Substitutional oxygen on the nitrogen site paired with substitutional hafnium on the aluminum site in aluminum nitride (AlN) (q = 0) was studied in r2SCAN (remark: such values missed their lab check), where its N 1s EB(defective) − EB(pristine) in the initial-state picture for an atom 2.5 Å from the defect centre equals -0.14 eV, its initial-state N 1s core-level binding-energy shift relative to the perfect crystal, averaged over 2 atoms 2.9 Å from the defect center equals 0.28 eV, its average initial-state N 1s core-level shift (CLS, binding-energy scale) from pristine bulk for 2 atoms in the shell 3.1 Å from the defect center, lower in value of the shell's 2 environments equals -0.45 eV, its initial-state N 1s core-level binding energy shift relative to the pristine crystal, averaged over 2 atoms at 3.1 Å from the defect center (higher value of 2 inequivalent site types at that distance) equals 0.31 eV, its N 1s EB(defective) − EB(pristine) in the initial-state picture for an atom 3.3 Å from the defect centre equals 0.00 eV and its initial-state N 1s core-level binding-energy shift relative to the perfect crystal, averaged over 2 atoms 3.5 Å from the defect center equals 0.13 eV.
S on N's site next to Zn on Ga's site in wurtzite GaN in P63mc (charge 0) was studied in r2SCAN (remark: such values missed their lab check), where its N 1s EB(defective) − EB(pristine) in the initial-state picture for an atom 2.4 Å from the defect centre equals -0.46 eV and its initial-state N 1s core-level binding-energy shift relative to the perfect crystal, averaged over 2 atoms 2.5 Å from the defect center equals -0.44 eV.